Task: estimate the r2SCAN shifted to the HSE06 gap result for NaCaRhH₆ [F4̄3m].
Answer: onset of direct absorption at 10 per μm 5.37 eV, direct absorption at 589 nm 0.00 per μm and efficiency of an ideal solar cell 0.5 μm thick by direct absorption 0.0 %

Task: estimate the DFT-r2SCAN result for Ca₄PtAg₂ [R3̄m].
Answer: mean Bader charge (Ca) 1.31 e, mean Bader charge (Pt) -1.96 e and mean Bader charge (Ag) -1.63 e

Task: estimate the DFT-r2SCAN result for Ba₂Pd₂Ga₃ [C2/m].
Answer: shear modulus 22.6 GPa, Young's modulus 60.2 GPa, Poisson ratio 0.33, density 6.91 g/cm³, hydrostatic bulk modulus 58.2 GPa and universal anisotropy index 2.0

Task: estimate the DFT-r2SCAN result for YbCoC2 [Amm2].
Answer: interband ε2 (0.5 eV) 28, interband ε2 (0.75 eV) 25, interband ε2 (1 eV) 24, interband ε2 (1.25 eV) 18, interband ε2 (1.5 eV) 14 and interband ε2 (2 eV) 13

Task: estimate the DFT-r2SCAN result for HfNbCN [R3m].
Answer: interband ε2 (0.5 eV) 45, interband ε2 (0.75 eV) 24, interband ε2 (1 eV) 8.8, interband ε2 (1.25 eV) 4.5, interband ε2 (1.5 eV) 15 and interband ε2 (2 eV) 12

Task: estimate the DFT-r2SCAN result for ScHf₃Pt₄ [Pm].
Answer: states at the Fermi level per eV per atom of its element (Sc 3d) 0.89, states at the Fermi level per eV per atom of its element (Hf 5d) 1.00 and states at the Fermi level per eV per atom of its element (Pt 5d) 0.13

Task: estimate the DFT-r2SCAN result for MgIr₂In [Fm3̄m].
Answer: energy of formation -0.3 eV per atom

Q: What does DFT-r2SCAN give for La₄GaSn₃ [Pmm2]?
A: The mean Bader charge (La) is 1.30 e, the mean Bader charge (Ga) is -1.18 e and the mean Bader charge (Sn) is -1.33 e.

Q: What does r2SCAN+rVV10 give for Rb2PuZrTe4 [P2/m]?
A: The electrons per atom (filled shells, Rb 4p) is 6.0, the band centre from the Fermi level (filled shells, Rb 4p) is -12.51 eV, the electrons per atom (filled shells, Pu 6d) is 2.1, the electrons per atom (filled shells, Pu 5f) is 5.5, the band centre from the Fermi level (filled shells, Pu 5f) is -0.95 eV and the electrons per atom (filled shells, Zr 4d) is 2.8.

Task: estimate the r2SCAN + spin-orbit coupling result for YSiTe₃ [P3̄1m].
Answer: r2SCAN gap with the coupling 0.89 eV

Q: What does DFT-r2SCAN give for CaRuRhSi₂ [I4̄m2]?
A: The permittivity at 633 nm (ε1) is 0.65 and the permittivity at 633 nm (ε2) is 19.

Q: What does DFT-r2SCAN give for BaLaON [R3m]?
A: The distance to the next valence band is 0.10 eV.